{"formula": "PPtRu", "sg": "F-43m", "xc": "r²SCAN", "lattice parameter a [angstrom]": 5.573, "D_calc [g cm⁻³]": 12.55, "⟨dNN⟩ [angstrom]": 2.413, "distance from platinum to the closest atom in its first coordination shell [angstrom]": 2.413, "longest Pt bond length in the first coordination shell [angstrom]": 2.413}
{"formula": "CoNi8Pt2", "sg": "C2/m", "case": "ε_biax = -1% in the (010) plane", "xc": "EAM (force field)", "atomic volume [Å^3/atom]": 11.3}
{"formula": "B12Ta", "sg": "Fm-3m", "xc": "GGA-PBEsol", "near-Fermi-level density of states (DOS, window half-width ≈ 0.4 eV) [states/eV per atom]": 0.124, "modulus of rigidity (Hill average) [GPa]": 176.8, "E_VRH [GPa]": 429.5, "elastic stiffness constant C11 [GPa]": 393.9, "elastic stiffness constant C12 [GPa]": 179.2, "elastic stiffness constant C44 [GPa]": 247.0}
{"formula": "TiHf2VO8", "sg": "C222", "case": "+2% biaxial strain in the (100) plane, other dimensions held", "xc": "OFR2", "near-Fermi-level density of states (DOS, window half-width ≈ 0.4 eV) [states/eV per atom]": 0.176, "spin polarisation of the electronic states near the Fermi level [%]": 97.08, "maximum local spin moment [Bohr magnetons]": 0.957}
{"formula": "Ni3ZnAg2Cu9", "sg": "Cm", "xc": "PET-OMat-S (machine-learned potential)", "heat of formation [eV per atom]": 0.06}
{"formula": "AlIn3N5Sc", "sg": "Imm2", "case": "ε_biax = +2% in the (001) plane", "xc": "DFT-LDA", "calculated min. direct gap [eV]": 0.796}
{"formula": "F8InNa5", "sg": "R-3m", "case": "initial space group C2/m", "xc": "HSE", "heat of formation [eV per atom]": -2.80}
{"formula": "Al5Co2", "sg": "R-3m", "case": "spin polarisation off", "xc": "r²SCAN", "near-Fermi-level density of states (DOS, window half-width ≈ 0.4 eV) [states/eV per atom]": 0.635}
{"formula": "anti-K2NiF4-type As2Ca4O", "case": "ε_biax = -1.5% in the (100) plane", "xc": "GGA-PBEsol", "calculated min. direct gap [eV]": 1.220}
{"formula": "C6H18Cr2N12", "sg": "R-3", "case": "+0.8% uniaxial deformation along [1-100]", "xc": "HSE", "electron band mass [m0]": 3.01}
{"formula": "AgAuIn2Te4", "sg": "I-4", "xc": "r2SCAN0", "calculated min. direct gap [eV]": 1.246}
{"formula": "Co3Mn4Pt", "sg": "P4/mmm", "xc": "PET-OMat-S (machine-learned potential)", "elastic stiffness constant C44 [GPa]": 107.3, "Hill-averaged Poisson ratio": 0.329, "polycrystalline longitudinal sound velocity [km/s]": 5.626, "transverse acoustic velocity vT in polycrystalline form [km/s]": 2.842, "Debye temperature derived from elastic moduli [K]": 408.4}
{"formula": "IrAsTe", "sg": "Pca21", "case": "-1.5% uniaxial strain along [010]", "xc": "HSE", "E_onset (α = 10 μm⁻¹) [eV]": 2.468, "R at 589 nm [%]": 39.22, "n at 589 nm": 4.350, "k at 589 nm": 0.075, "n at 193 nm": 2.124, "k at 193 nm": 2.599}
{"formula": "NaMgSbCl6", "sg": "P312", "xc": "GGA-PBEsol", "D_calc [g cm⁻³]": 2.748, "⟨dNN⟩ [angstrom]": 2.555, "lattice parameter a [angstrom]": 6.593, "lattice parameter c [angstrom]": 6.129, "mean distance between the magnesium site and the 6 closest atoms [angstrom]": 2.499}
{"formula": "BaTiSe3", "sg": "I4/mcm", "xc": "PET-MAD-S 1.6 (machine-learned potential)", "lowest optical-branch frequency at the BZ center (negative for an imaginary mode) [cm-1]": -126.8}
{"formula": "Se2Te", "sg": "Pa-3", "xc": "r2SCAN+D3(BJ)", "near-Fermi-level density of states (DOS, window half-width ≈ 0.4 eV) [states/eV per atom]": 0.315, "E − E(P41212) [meV/atom]": 63.10}
{"formula": "BaBi", "sg": "P6_3/mmc", "xc": "r²SCAN", "heat of formation [eV per atom]": -1.07}
{"formula": "BaCaPb", "sg": "Pnma", "case": "under 4 GPa", "xc": "PBEsol+D3", "calculated energy gap [eV]": 0.18}
{"formula": "HfNbO4", "sg": "C2/m", "xc": "GGA-PBEsol", "atomic volume [Å^3/atom]": 13.7}
{"formula": "Ca5Li3Pt3Sr", "sg": "Cm", "xc": "r²SCAN", "atomic volume [Å^3/atom]": 28.5}
{"formula": "C10H12Br2CuN4O2", "sg": "P-1", "case": "under 2 GPa", "xc": "HSE06+D3(BJ)", "calculated energy gap [eV]": 2.36}
{"formula": "CrV2WN4", "sg": "P-6m2", "case": "P-6m2 order with 9% unlike pairs", "xc": "r²SCAN", "heat of formation [eV per atom]": -0.86}
{"formula": "BiMgZr", "sg": "P4/nmm", "xc": "SG4", "atomic volume [Å^3/atom]": 23.8}
{"formula": "AgCaPdSn2", "sg": "I-4m2", "xc": "r²SCAN", "near-Fermi-level density of states (DOS, window half-width ≈ 0.2 eV) [states/eV per atom]": 0.452}
{"formula": "Ag4CuZn4", "sg": "I4/mmm", "xc": "DFT-LDA", "near-Fermi-level density of states (DOS, window half-width ≈ 0.2 eV) [states/eV per atom]": 0.270}
{"formula": "AuVF6", "sg": "R-3", "xc": "WC", "heat of formation [eV per atom]": -2.16}
{"formula": "Hf2SnS2Se4", "sg": "P3m1", "case": "at 1 GPa", "xc": "r2SCANh", "calculated min. direct gap [eV]": 2.185}
{"formula": "GaInLi2Se4", "sg": "I-42m", "xc": "GGA-PBEsol", "calculated min. direct gap [eV]": 0.862}
{"formula": "CuNi2Ru3", "sg": "P4mm", "case": "ε_biax = -0.75% in the (001) plane", "xc": "GGA-PBEsol", "near-Fermi-level density of states (DOS, window half-width ≈ 0.2 eV) [states/eV per atom]": 1.210, "strain-induced change in total energy [meV/atom]": 1.319, "average in-plane normal stress (+ tensile, − compressive) [GPa]": -2.267}
{"formula": "GeSi3W2", "sg": "Amm2", "case": "-2.4% uniaxial deformation along [100]", "xc": "LAK", "near-Fermi-level density of states (DOS, window half-width ≈ 0.2 eV) [states/eV per atom]": 0.075}
{"formula": "SrMnTeO6", "sg": "P312", "xc": "SCAN+rVV10", "heat of formation [eV per atom]": -2.17}
{"formula": "Zn4CdS3Se2", "sg": "R3m", "xc": "PET-MAD-S 1.6 (machine-learned potential)", "lowest optical-branch frequency at the BZ center (negative for an imaginary mode) [cm-1]": -82.77}